First-principles data

r2SCAN+rVV10//rev-vdW-DF2 gives AlF3 adsorbed on Al-terminated Al3Ti(110) (remark: the same calculation in rev-vdW-DF2 missed its lab check on binding energies) a harmonic Gibbs free energy of adsorption at 10 Pa and 200 °C of -1.15 eV, a harmonic Gibbs free energy of adsorption at 10 Pa and 300 °C of -0.90 eV and a harmonic Gibbs free energy of adsorption at 10 Pa and 400 °C of -0.65 eV.

RPBE//rev-vdW-DF2 gives Al(CH₃CH(CH₂)CH₃)Cl₂* on Al/Ir-terminated IrAl(110) (remark: the same calculation in rev-vdW-DF2 missed its lab check on binding energies) a harmonic Gibbs free energy of adsorption at 10 Pa and 200 °C of 0.64 eV, a harmonic Gibbs free energy of adsorption at 10 Pa and 300 °C of 0.92 eV and a harmonic Gibbs free energy of adsorption at 10 Pa and 400 °C of 1.21 eV.

optB88-vdW//rev-vdW-DF2 predicts that Cu(P(CH3)3)Cp adsorbed on Cu(111) (remark: the same calculation in rev-vdW-DF2 missed its lab check on binding energies) has a harmonic Gibbs free energy of adsorption at 10 Pa and 200 °C of -0.06 eV, a harmonic Gibbs free energy of adsorption at 10 Pa and 300 °C of 0.21 eV and a harmonic Gibbs free energy of adsorption at 10 Pa and 400 °C of 0.48 eV.

r2SCAN+rVV10//rev-vdW-DF2 gives Cu(hfac)(vtms) adsorbed on Al-terminated θ-CuAl2(001) (hfac: hexafluoroacetylacetonate, vtms: vinyltrimethylsilane, SiC5H12) (remark: the same calculation in rev-vdW-DF2 missed its lab check on binding energies) a harmonic Gibbs free energy of adsorption at 10 Pa and 200 °C of -2.04 eV, a harmonic Gibbs free energy of adsorption at 10 Pa and 300 °C of -1.72 eV and a harmonic Gibbs free energy of adsorption at 10 Pa and 400 °C of -1.41 eV.